Simulation summary

Within HISS, W on Zn's site with added H near the interface of amorphous HfO2 on amorphous InGaZn4O7 (0.3 Å into the amorphous HfO2 from interface 1) (remark: one site in one model; includes a wider rearrangement of the stack; not checked against measurements) is found to have an energy released on binding a free H atom, with the defect in charge state +3 both before and after of 1.05 eV and an energy released on binding a free H atom, with the defect in charge state +2 both before and after of 1.44 eV.
Si on Ga's site with added H near the interface of pseudomorphic Al0.25Ga0.75N on GaN(0001) (3.6 Å into the GaN from interface 1, the Ga face, (0001), of GaN against Al0.25Ga0.75N) was studied in hybrid DFT (HSE06) (remark: one site in one model; the passivant doesn't stay bonded at the defect; not checked against measurements), where its energy released on binding a free H atom, with the defect in charge state +1 both before and after equals -0.79 eV, its energy released on binding a free H atom when E_F lies at the top of the GaN valence band equals 2.66 eV and its binding energy relative to an isolated H atom with the Fermi level at midgap of GaN (positive = bound) equals 1.06 eV.
Within HSE06+D3(BJ), an O DB (two Hf backbonds) + H near the a-HfO2/ML-WS2 interface (1.2 Å into the amorphous HfO2 from interface 2) (remark: one site in one model; a lower structure may be missing; not checked against measurements) is found to have an energy released on binding a free H atom, with the defect in charge state 0 both before and after of 5.10 eV, a binding energy (positive if bound) relative to a free H atom, Fermi level at mid-gap of monolayer WS2 of 3.89 eV and a passivation energy relative to a free H atom (positive for binding), E_F at the conduction-band edge of monolayer WS2 of 2.86 eV.
Within DFT (r2SCAN), N on O's site with added H near the interface of amorphous SiO2 on amorphous InGaZnO4 (1.1 Å into the amorphous InGaZnO4 from interface 2) (remark: one site in one model; not checked against measurements) is found to have an energy released on binding a free H atom, with the defect in charge state 0 both before and after of 4.67 eV, a binding energy E_b referenced to an isolated H atom, positive for a bound state, for the Fermi level at the valence band maximum of amorphous InGaZnO4 of 4.67 eV, an energy released on binding a free H atom, with the Fermi level at mid-gap of amorphous InGaZnO4 of 4.40 eV and a H binding energy with E_F at the conduction band edge of a-InGaZnO4 (free-atom reference, positive = bound) of 3.65 eV.
tin substituting for gallium together with added hydrogen near the amorphous Al2O3/amorphous InGa3Zn2O8 interface (0.7 Å into the amorphous InGa3Zn2O8 from interface 1) was studied in hybrid DFT (HSE06) (remark: one site in one model; its depth differs with its charge; not checked against measurements), where its energy released on binding a free H atom, with the defect in charge state +1 both before and after equals 2.27 eV.
a near-interface V_O–H defect in the Al2O3/GaN(0001) stack (2.7 Å into the amorphous Al2O3 from interface 1, the Ga face, (0001), of GaN against Al2O3) was studied in DFT (r2SCAN) (remark: one site in one model; a nearby site is lower; a lower state of another sort isn't counted; not checked against measurements), where its energy released on binding a free H atom, with the defect in charge state 0 both before and after equals 1.92 eV.
Within DFT (r2SCAN), O vacancy with added H near the amorphous ZrO2/amorphous Al2O3 interface (1.8 Å into the amorphous ZrO2 from interface 1) (remark: one site in one model; a lower structure may be missing; the passivant doesn't stay bonded at the defect; its depth differs with its charge; not checked against measurements) is found to have an energy released on binding a free H atom, with the defect in charge state +2 both before and after of 0.62 eV, a binding energy E_b referenced to an isolated H atom, positive for a bound state, for the Fermi level at the valence band maximum of amorphous ZrO2 of 4.06 eV and an energy released on binding a free H atom, with the Fermi level at mid-gap of amorphous ZrO2 of 2.06 eV.
Within HISS, the nitrogen vacancy with an added hydrogen atom near the interface of Si3N4 deposited on the polar faces of GaN (6.0 Å into the GaN from interface 2, the N face, (000-1), of GaN against Si3N4) (remark: one site in one model; the passivant doesn't stay bonded at the defect; not checked against measurements) is found to have an energy released on binding a free H atom, with the defect in charge state +2 both before and after of 3.44 eV, an energy released on binding a free H atom when E_F lies at the top of the GaN valence band of 2.71 eV and a binding energy relative to an isolated H atom with the Fermi level at midgap of GaN (positive = bound) of 2.11 eV.
an O vacancy with added H near the SiO2/Si(001) interface (0.3 Å into the Si from interface 1) was studied in HISS (remark: one site in one model; its depth differs with its charge; not checked against measurements), where its energy released on binding a free H atom, with the defect in charge state 0 both before and after equals 1.24 eV.
Within hybrid DFT (HSE06), C on O's site with added H near the interface of amorphous Al2O3 on amorphous InGaZnO4 (0.1 Å into the amorphous InGaZnO4 from interface 2) (remark: one site in one model; includes a wider rearrangement of the stack; an unsure charge correction; its depth differs with its charge; the defect moves or rebonds away from this site; not checked against measurements) is found to have an energy released on binding a free H atom, with the defect in charge state +3 both before and after of 3.76 eV and a H binding energy with E_F at the conduction band edge of a-InGaZnO4 (free-atom reference, positive = bound) of 2.89 eV.
Within DFT (r2SCAN), Sn on Ga's site with added H near the interface of amorphous SiO2 on β-Ga2O3(-201) (2.6 Å into the β-Ga2O3 from interface 1) (remark: one site in one model; its depth differs with its charge; not checked against measurements) is found to have an energy released on binding a free H atom, with the defect in charge state +1 both before and after of 1.41 eV.
the oxygen vacancy with an added hydrogen atom near the interface of monoclinic HfO2(001) deposited on amorphous SiO2 (2.0 Å into the amorphous SiO2 from interface 1) was studied in DFT (r2SCAN) (remark: one site in one model; a nearby site is lower; a lower state of another sort isn't counted; includes a wider rearrangement of the stack; not checked against measurements), where its energy released on binding a free H atom, with the defect in charge state 0 both before and after equals 2.05 eV and its binding energy (positive if bound) relative to a free H atom (Fermi level at the CBM of monoclinic HfO2) equals 3.64 eV.
Within DFT (r2SCAN), Au_Si + H near the Si4O5N2/Si(001) interface (3.4 Å into the Si from interface 1) (remark: one site in one model; not checked against measurements) is found to have a binding energy E_b with respect to a free H atom (E_F at the Si CBM, E_b > 0 if bound) of 2.25 eV.
Within DFT (r2SCAN), zinc substituting for indium together with added hydrogen near the amorphous HfO2/amorphous In2O3 interface (3.1 Å into the amorphous In2O3 from interface 1) (remark: one site in one model; includes a wider rearrangement of the stack; its depth differs with its charge; not checked against measurements) is found to have an energy released on binding a free H atom, with the defect in charge state 0 both before and after of 5.18 eV and an energy released on binding a free H atom, with the Fermi level at mid-gap of amorphous In2O3 of 4.87 eV.
the oxygen vacancy with an added hydrogen atom near the interface of SiO2 deposited on the polar faces of GaN (1.4 Å into the amorphous SiO2 from interface 2, the N face, (000-1), of GaN against SiO2) was studied in HISS (remark: one site in one model; includes a wider rearrangement of the stack; the passivant doesn't stay bonded at the defect; not checked against measurements), where its binding energy relative to an isolated H atom with the Fermi level at midgap of GaN (positive = bound) equals 2.02 eV.
an As vacancy with added H near the interface of Al2O3 on Ga-terminated GaAs(001) (1.7 Å into the GaAs from interface 1, the upper cation-terminated (001) face of GaAs against Al2O3) was studied in HISS (remark: one site in one model; the defect moves or rebonds away from this site; the passivant doesn't stay bonded at the defect; includes a wider rearrangement of the stack; its depth differs with its charge; not checked against measurements), where its E_b vs. free H atom (E_F = E_c of GaAs, > 0 if bound) equals 2.60 eV.
an interfacial In dangling bond backed by two P and one O, with H added, in HfO2 on In-terminated InP(001) (1.0 Å into the InP from interface 2, the lower cation-terminated (001) face of InP against HfO2) was studied in HISS (remark: one site in one model; the carrier is trapped on other atoms nearby; a lower structure may be missing; a form with H as a separate proton is probably lower; not checked against measurements), where its energy released on binding a free H atom, with the defect in charge state 0 both before and after equals 2.55 eV.
a nitrogen dangling bond with two Si neighbours and one Al neighbour plus an added H atom, near the interface of Si3N4 grown on the polar faces of Al0.25Ga0.75N (1.1 Å into the amorphous Si3N4 from interface 1, the metal face, (0001), of Al0.25Ga0.75N against Si3N4) was studied in HISS (remark: one site in one model; a lower structure may be missing; not checked against measurements), where its binding energy relative to an isolated H atom with the Fermi level at midgap of Al0.25Ga0.75N (positive = bound) equals 3.80 eV and its E_b vs. free H atom (E_F = E_c of Al0.25Ga0.75N, > 0 if bound) equals 1.50 eV.
Within DFT (r2SCAN), the (V_O + H) complex near the SiO2/4H-SiC interface, polar faces (2.6 Å into the amorphous SiO2 from interface 1, the Si face, (0001), of 4H-SiC against SiO2) (remark: one site in one model; the passivant doesn't stay bonded at the defect; not checked against measurements) is found to have an energy released on binding a free H atom, with the defect in charge state 0 both before and after of 2.47 eV, a BE vs. free H atom (E_F at 4H-SiC VB edge, positive = bound) of 2.87 eV, a H binding energy E_b (free-atom reference, positive if bound, E_F at 4H-SiC midgap) of 2.47 eV and a binding energy relative to an isolated H atom with the Fermi level at the conduction band minimum of 4H-SiC (positive = bound) of 2.95 eV.
an In dangling bond (backed by two As and two O) with added H near the interface of Al2O3 on In-terminated InAs(001) (1.0 Å into the InAs from interface 1, the upper cation-terminated (001) face of InAs against Al2O3) was studied in HISS (remark: one site in one model; a lower structure may be missing; a form with H as a separate proton is probably lower; not checked against measurements), where its energy released on binding a free H atom when E_F lies at the top of the InAs valence band equals 0.30 eV and its binding energy relative to an isolated H atom with the Fermi level at midgap of InAs (positive = bound) equals 0.58 eV.